{"formula": "substitutional lithium on an tungsten site in a-W₅₀Si₂₀N₃₀", "case": "avg. over sites", "xc": "r²SCAN", "remark": "a learned potential made the glass", "Bader charge of Li [e]": 0.86, "Bader volume of Li [Å³]": 2.9, "magnetic moment of Li [μB]": 0, "distance from Li to its nearest atom [Å]": 1.95}
{"formula": "Ir(111), with a quarter layer of O in fcc hollows (2×2)", "case": "Cl atom (in Cl3OW; bonded to W, and to Ir of the surface; one of 3 alike) of reacted WOCl4 (split into Cl3OW (on Ir and O) and Cl (on Ir)), coverage 0.98 per nm²", "xc": "RPBE ΔSCF on r2SCAN+rVV10 geometries", "remark": "its lab check passed, but had no case like this; other products may be lower", "core-level Cl 2p3/2 binding energy (from the Fermi level, calibrated to one measured line) [eV]": 198.76}
{"formula": "(100) surface of LiF", "case": "ligand transfer F* + AlCl2(CH3) → Cl* + AlFCl(CH3), which hands Cl to a top Li atom (originally bonded to 5 F), cell area 1.18 nm²", "xc": "ωB97M-V//r2SCAN+rVV10", "remark": "not checked against measurements", "adsorption energy before reaction (negative if bound) [eV]": -1.61, "reaction energy (from the separated reactants to the separated products) [eV]": 0.02, "reaction energy (from the separated reactants to the adsorbed products, before desorption) [eV]": -1.59, "desorption energy of the gaseous product [eV]": 1.61}
{"formula": "a single Fe adatom on Si(111), with one Cl on each top Si atom", "xc": "r2SCAN+rVV10", "remark": "this method missed its lab check on metal adatoms; the adatom is metastable, as it's lower once it enters or rearranges the surface", "adsorption energy from the free atom (negative if bound) [eV]": -2.877}
{"formula": "reaction Cu(Cp)* → Cu(cyclo[CCHCHCHCH])* + H* on Al/Cu-terminated η2-CuAl(001) (axes b < c < a)", "xc": "rev-vdW-DF2", "remark": "this method missed its lab check", "activation barrier from the adsorbed reactant [eV]": 1.34}
{"formula": "wurtzite AlN", "sg": "P6₃mc, hexagonal", "case": "defect pair of a Sc atom occupying an Al lattice site and a Li atom occupying an Al lattice site, charge +1, spin 3/2, about Cs symmetry, nucleus: Al with 4 N at 1.87 to 1.89 Å, 3.81 Å from the atom with the most spin, mean of 2 alike", "xc": "HSE06", "remark": "the isotropic part lacks core polarization", "isotropic ²⁷Al hyperfine coupling a [MHz]": -8.66, "axial ²⁷Al hyperfine coupling b (A∥ = a + 2b) [MHz]": 0.37}
{"formula": "the transition state of the gas-phase oxidative addition Rh(CH2CHCH2)(CO)2 + GeH4 → RhH(CH2CHCH2)(GeH3)(CO)2", "case": "singlet path", "xc": "ωB97X-D3(BJ)", "magnitude of the imaginary frequency [cm-1]": 89, "total Hirshfeld charge on the first reactant's atoms [e]": 0.07}
{"formula": "amorphous HfO2 on amorphous SiO2", "case": "Si atom (bonded to 4 O at 1.59 to 1.70 Å; 2.7 Å from the defect's centre; 1.6 Å into the amorphous SiO2 from the interface) at an O vacancy with added 2 H (charge +4; 0.3 Å into the amorphous HfO2 from the interface) in a stack", "xc": "r2SCAN ΔSCF on HSE06 geometries", "remark": "atoms' shifts narrowly missed their lab check; one small model of the interface; includes a wider rearrangement of the stack; an unsure alignment; the passivant doesn't stay bonded at the defect; the frozen core made Si's shifts 12% too large in test molecules", "core-level Si 2p binding-energy shift (relative to the same atom without the defect) [eV]": 2.27}